Relaxed structures from a DFT study of Se on N's site in GaAl7N8 (Cm)

They can include metastable forms and reference structures, such as a clean host or a free molecule. Learned potentials proposed many of the starting structures, and made any amorphous part.

A periodic cell (Al28Ga4N31Se, charge +1), relaxed in HSE06:
64
Lattice="-5.0094 -6.2314 -5.3961 5.0094 -6.2314 5.3961 -5.0098 -6.2314 5.3975" pbc="T T T"
Al -5.012 -7.777 -2.702
N -4.385 -9.343 -1.881
Al -2.512 -9.339 -1.847
Al -2.507 -6.217 -1.795
Al -2.48 -3.122 -1.79
N -4.421 -6.253 -1.73
Ga -4.939 -9.299 -0.054
N -6.88 -9.311 -0.028
N -1.972 -9.311 -0.027
N -1.956 -6.221 0.007
Ga -0.013 -6.181 0.009
Al 0.001 -3.153 0.015
N -1.9 -3.118 0.012
Al -5.01 -6.248 0.059
Al -7.012 -10.912 0.902
N -4.44 -10.931 0.913
Al -2.502 -10.895 0.902
Se 0.676 -10.899 0.911
N -4.385 -7.765 0.93
Al -2.516 -7.763 0.92
N 0.61 -7.77 0.905
Al -2.511 -4.666 0.912
N 0.623 -4.642 0.927
N 0.614 -1.634 0.913
N -6.918 -13.996 2.693
Al -5.019 -13.978 2.661
N -1.895 -14.014 2.699
N -1.973 -10.897 2.741
Al -5.019 -7.819 2.668
N -1.894 -7.798 2.698
Al -0.001 -7.799 2.692
N -1.911 -4.666 2.706
Al -0.011 -4.67 2.689
N -6.819 -10.906 2.752
Al -4.933 -10.901 2.753
Al -0.133 -10.904 3.034
N -4.42 -15.531 3.539
N -4.384 -6.266 3.502
Al 2.473 -6.232 3.547
Al -2.503 -15.57 3.59
N -4.385 -12.475 3.58
Al -2.509 -12.489 3.621
N -4.415 -9.328 3.619
Al -2.533 -9.314 3.617
N 0.621 -9.326 3.622
Al -2.474 -6.235 3.592
N 0.595 -6.231 3.552
Al -5.139 -15.302 5.227
Ga -5.145 -6.501 5.226
Al 0.081 -6.269 5.348
N -1.9 -12.461 5.41
N -1.953 -9.344 5.406
N -1.811 -6.273 5.365
N 2.98 -6.254 5.369
Ga -0.01 -9.325 5.453
Al -2.498 -14.024 6.293
Al -2.497 -10.906 6.304
N 0.608 -10.932 6.327
Al -2.496 -7.775 6.292
N 0.628 -7.751 6.321
Al 2.495 -7.813 6.316
N -1.909 -14.03 8.09
N -1.894 -10.905 8.098
Al 0.001 -10.902 8.101

A periodic cell (Al28Ga4N31Se, charge -1), relaxed in HSE06:
64
Lattice="-5.0094 -6.2314 -5.3961 5.0094 -6.2314 5.3961 -5.0098 -6.2314 5.3975" pbc="T T T"
Al -4.966 -7.776 -2.7
N -4.375 -9.345 -1.832
Al -2.503 -9.335 -1.821
Al -2.516 -6.216 -1.767
Al -2.489 -3.107 -1.782
N -4.428 -6.242 -1.708
Al -0.127 -9.143 -0.136
N -2.671 -12.33 0.025
N -6.925 -9.3 -0.04
N -1.989 -9.284 0.007
Ga -4.992 -9.229 -0.036
N -1.957 -6.214 0.032
Ga -0.014 -6.182 0.019
N -1.939 -3.141 0.024
Al -0.015 -3.063 0.041
Se 0.657 -11.061 0.825
Al -6.907 -10.929 0.901
N 0.592 -7.796 0.884
Al -2.522 -4.662 0.933
N 0.62 -4.625 0.903
N -4.62 -10.804 1.004
Al -2.642 -10.802 0.957
N -4.409 -7.732 0.961
Al -2.537 -7.74 0.952
N 0.812 -1.714 1.037
Al -4.997 -13.984 2.692
N -1.866 -13.987 2.683
N -1.974 -10.871 2.749
Al -5.035 -7.76 2.748
N -1.873 -7.811 2.701
Al 0.003 -7.8 2.675
N -1.871 -4.622 2.7
Al 0.008 -4.648 2.673
N -6.873 -13.986 2.759
N -6.863 -10.905 2.785
Al -4.984 -10.863 2.824
Al -0.114 -10.905 2.965
N -4.212 -6.211 3.416
N 0.561 -6.227 3.461
N -4.409 -15.531 3.564
Al -2.498 -15.548 3.574
N -4.376 -12.455 3.585
Al -2.498 -12.468 3.609
N -4.399 -9.312 3.645
Al -2.525 -9.299 3.644
N 0.621 -9.332 3.593
Al -2.373 -6.213 3.609
Al 2.469 -6.227 3.587
Ga -5.184 -6.754 5.112
N -1.916 -12.453 5.411
N -1.912 -9.358 5.407
Ga 0.012 -9.336 5.44
N -1.686 -6.283 5.371
Al 0.32 -6.232 5.369
Al -0.016 -12.461 5.472
Al -2.527 -14.023 6.283
Al -2.501 -10.888 6.314
N 0.603 -10.929 6.326
Al -2.379 -7.769 6.32
Al 2.521 -7.747 6.264
N 0.611 -7.817 6.367
N -1.947 -14.028 8.06
N -1.872 -10.9 8.111
Al 0.041 -10.908 8.115

A periodic cell (Al28Ga4N31Se, net moment 1 μB), relaxed in HSE06:
64
Lattice="-5.0094 -6.2314 -5.3961 5.0094 -6.2314 5.3961 -5.0098 -6.2314 5.3975" pbc="T T T"
Al -4.997 -7.77 -2.672
N -4.383 -9.336 -1.835
Al -2.511 -9.325 -1.824
Al -2.508 -6.21 -1.774
Al -2.479 -3.103 -1.78
N -4.418 -6.243 -1.699
N -2.114 -12.438 -0.001
N -6.902 -9.308 -0.018
Ga -4.957 -9.287 -0.014
N -1.973 -9.289 -0.005
N -1.96 -6.214 0.026
Ga -0.015 -6.165 0.016
N -1.932 -3.127 0.03
Al -0.012 -3.076 -0.003
Al -5.016 -6.239 0.087
Se 0.619 -11.007 0.846
Al -7.068 -10.91 0.909
N -4.447 -10.911 0.932
Al -2.511 -10.871 0.923
Al -2.533 -7.751 0.946
N 0.602 -7.767 0.902
Al -2.519 -4.661 0.931
N 0.614 -4.613 0.915
N -4.407 -7.755 0.971
N 0.688 -1.652 1.009
N -6.895 -13.984 2.726
Al -5.009 -13.97 2.678
N -1.888 -14.001 2.708
N -1.879 -7.791 2.709
Al 0.007 -7.788 2.691
N -1.885 -4.64 2.71
Al 0.003 -4.643 2.686
N -6.836 -10.898 2.76
Al -4.943 -10.898 2.754
N -1.948 -10.889 2.751
Al -5.034 -7.795 2.757
Al -0.104 -10.904 3.003
N -4.309 -6.196 3.452
N 0.587 -6.215 3.545
Al -2.5 -15.559 3.595
N -4.414 -15.516 3.552
N -4.38 -12.465 3.587
Al -2.502 -12.47 3.624
N -4.379 -9.361 3.605
Al -2.516 -9.313 3.624
N 0.625 -9.321 3.609
Al -2.447 -6.212 3.598
Al 2.468 -6.221 3.563
Ga -5.219 -6.708 5.116
Al -5.131 -15.325 5.251
N -1.908 -12.447 5.418
N -1.936 -9.333 5.413
Ga -0.001 -9.317 5.444
N -1.787 -6.263 5.378
Al 0.108 -6.245 5.36
Al -2.51 -14.013 6.29
Al -2.506 -10.884 6.309
N 0.6 -10.912 6.328
Al -2.468 -7.765 6.318
Al 2.492 -7.795 6.316
N 0.621 -7.747 6.332
N -1.944 -14.018 8.073
N -1.895 -10.889 8.107
Al 0.01 -10.881 8.106

A periodic cell (Al28Ga4N31Se, charge +1), relaxed in DD-RSH-CAM:
64
Lattice="-5.0094 -6.2314 -5.3961 5.0094 -6.2314 5.3961 -5.0098 -6.2314 5.3975" pbc="T T T"
Al -5.013 -7.778 -2.703
N -4.384 -9.342 -1.883
Al -2.512 -9.338 -1.849
Al -2.507 -6.217 -1.794
Al -2.479 -3.123 -1.79
N -4.422 -6.252 -1.728
Ga -4.936 -9.298 -0.054
N -6.878 -9.313 -0.027
N -1.973 -9.308 -0.028
N -1.957 -6.22 0.007
Ga -0.011 -6.181 0.009
Al 0.001 -3.154 0.016
N -1.901 -3.118 0.012
Al -5.01 -6.248 0.061
Al -7.012 -10.912 0.902
N -4.438 -10.932 0.914
Al -2.501 -10.896 0.902
Se 0.675 -10.897 0.911
N -4.385 -7.762 0.93
Al -2.518 -7.761 0.921
N 0.609 -7.772 0.904
Al -2.512 -4.666 0.913
N 0.623 -4.64 0.928
N 0.614 -1.637 0.913
N -6.917 -13.995 2.693
Al -5.018 -13.976 2.661
N -1.895 -14.014 2.7
N -1.972 -10.897 2.743
Al -5.018 -7.819 2.666
N -1.894 -7.798 2.698
Al -0.001 -7.8 2.691
N -1.911 -4.666 2.706
Al -0.01 -4.67 2.689
N -6.817 -10.906 2.751
Al -4.933 -10.902 2.752
Al -0.134 -10.904 3.036
N -4.421 -15.529 3.539
N -4.384 -6.267 3.5
Al 2.472 -6.232 3.547
Al -2.503 -15.57 3.591
N -4.384 -12.474 3.578
Al -2.51 -12.489 3.62
N -4.415 -9.328 3.619
Al -2.533 -9.314 3.618
N 0.621 -9.328 3.621
Al -2.474 -6.235 3.591
N 0.595 -6.232 3.552
Al -5.141 -15.3 5.225
Ga -5.146 -6.505 5.224
Al 0.082 -6.269 5.349
N -1.901 -12.461 5.41
N -1.954 -9.344 5.406
N -1.809 -6.273 5.366
N 2.979 -6.256 5.368
Ga -0.008 -9.324 5.454
Al -2.498 -14.025 6.292
Al -2.498 -10.905 6.304
N 0.608 -10.933 6.329
Al -2.496 -7.776 6.292
Al 2.494 -7.813 6.316
N 0.628 -7.748 6.322
N -1.908 -14.03 8.09
N -1.894 -10.906 8.098
Al 0 -10.902 8.101

A periodic cell (Al28Ga4N31Se, charge -1), relaxed in DD-RSH-CAM with forces of up to 0.11 eV/Å left:
64
Lattice="-5.0094 -6.2314 -5.3961 5.0094 -6.2314 5.3961 -5.0098 -6.2314 5.3975" pbc="T T T"
Al -4.966 -7.777 -2.701
N -4.375 -9.344 -1.834
Al -2.505 -9.335 -1.822
Al -2.514 -6.215 -1.766
Al -2.489 -3.108 -1.783
N -4.428 -6.242 -1.706
Al -0.131 -9.136 -0.14
N -2.674 -12.332 0.023
N -6.921 -9.301 -0.04
N -1.992 -9.284 0.006
Ga -4.988 -9.23 -0.035
N -1.959 -6.215 0.032
Ga -0.012 -6.18 0.019
N -1.943 -3.144 0.024
Al -0.016 -3.063 0.04
Se 0.659 -11.049 0.832
Al -6.902 -10.929 0.902
N 0.591 -7.796 0.883
Al -2.523 -4.664 0.933
N 0.62 -4.621 0.905
N -4.619 -10.806 1.004
Al -2.642 -10.807 0.955
N -4.409 -7.73 0.962
Al -2.539 -7.739 0.952
N 0.811 -1.715 1.036
Al -4.997 -13.983 2.691
N -1.866 -13.988 2.683
Al -5.036 -7.761 2.747
N -1.873 -7.811 2.701
Al 0.002 -7.8 2.674
N -1.871 -4.622 2.699
Al 0.007 -4.648 2.672
N -6.872 -13.986 2.759
N -6.858 -10.905 2.785
Al -4.981 -10.863 2.821
N -1.974 -10.872 2.75
Al -0.117 -10.905 2.972
N -4.212 -6.213 3.415
N 0.561 -6.227 3.461
N -4.41 -15.53 3.563
Al -2.497 -15.55 3.575
N -4.376 -12.455 3.583
Al -2.499 -12.468 3.608
N -4.398 -9.314 3.645
Al -2.525 -9.3 3.643
N 0.62 -9.333 3.594
Al -2.374 -6.214 3.608
Al 2.465 -6.228 3.586
Ga -5.165 -6.748 5.115
N -1.917 -12.453 5.411
N -1.913 -9.358 5.406
Ga 0.013 -9.334 5.443
N -1.688 -6.282 5.372
Al 0.322 -6.233 5.369
Al -0.015 -12.462 5.473
Al -2.527 -14.025 6.282
Al -2.502 -10.887 6.313
N 0.602 -10.932 6.327
Al -2.38 -7.771 6.321
Al 2.516 -7.748 6.264
N 0.611 -7.814 6.369
N -1.949 -14.029 8.057
N -1.873 -10.9 8.111
Al 0.041 -10.909 8.115

A periodic cell (Al28Ga4N31Se, net moment 1 μB), relaxed in DD-RSH-CAM:
64
Lattice="-5.0094 -6.2314 -5.3961 5.0094 -6.2314 5.3961 -5.0098 -6.2314 5.3975" pbc="T T T"
Al -4.998 -7.78 -2.683
N -4.384 -9.344 -1.846
Al -2.514 -9.332 -1.834
Al -2.509 -6.218 -1.782
Al -2.48 -3.11 -1.789
N -4.42 -6.25 -1.707
N -6.901 -9.316 -0.027
Ga -4.955 -9.294 -0.023
N -1.976 -9.295 -0.016
N -1.963 -6.222 0.018
Ga -0.015 -6.169 0.006
N -1.936 -3.137 0.022
Al -0.014 -3.082 -0.013
Al -5.018 -6.248 0.079
Se 0.616 -11.006 0.842
Al -7.069 -10.916 0.9
N -4.447 -10.92 0.923
Al -2.514 -10.881 0.913
Al -2.537 -7.758 0.937
N 0.598 -7.773 0.891
Al -2.523 -4.671 0.923
N 0.612 -4.616 0.907
N -4.408 -7.761 0.965
N 0.684 -1.659 0.998
N -6.896 -13.991 2.717
Al -5.01 -13.977 2.668
N -1.89 -14.008 2.699
N -6.835 -10.905 2.749
Al -4.943 -10.907 2.742
N -1.949 -10.897 2.744
Al -5.036 -7.803 2.749
N -1.881 -7.799 2.701
Al 0.005 -7.796 2.681
N -1.887 -4.648 2.701
Al 0.001 -4.65 2.676
Al -0.108 -10.911 3.001
N -4.312 -6.205 3.445
N -4.417 -15.522 3.542
N 0.586 -6.222 3.537
Al -2.501 -15.566 3.585
N -4.381 -12.472 3.575
Al -2.505 -12.478 3.615
N -4.381 -9.371 3.593
Al -2.519 -9.322 3.615
N 0.622 -9.329 3.601
Al -2.45 -6.219 3.588
Al 2.465 -6.23 3.554
Ga -5.217 -6.707 5.112
Al -5.136 -15.325 5.238
N -1.911 -12.454 5.408
N -1.939 -9.34 5.403
Ga -0.001 -9.324 5.438
N -1.788 -6.269 5.37
Al 0.105 -6.253 5.352
N 2.897 -6.217 5.385
Al -2.514 -14.022 6.28
Al -2.509 -10.89 6.3
N 0.597 -10.923 6.32
Al -2.472 -7.774 6.31
N 0.62 -7.752 6.324
Al 2.489 -7.803 6.306
N -1.947 -14.026 8.061
N -1.898 -10.897 8.098
Al 0.008 -10.891 8.097
